monoclinic HfO2, Li–C defect pair (Li(i)–C(O)), charge 0, spin 1/2, on the O site with 4 Hf at a mean 2.20 Å, about C1 symmetry, nucleus: O with 4 Hf at 2.16 to 2.28 Å, 2.64 Å from the atom with the most spin
functional: PBEsol on HSE06 geometries
isotropic ¹⁷O hyperfine coupling a: -8.73 MHz
axial ¹⁷O hyperfine coupling b (A∥ = a + 2b): -5.90 MHz
net spin on the atom (in its Voronoi cell): 0.036 electrons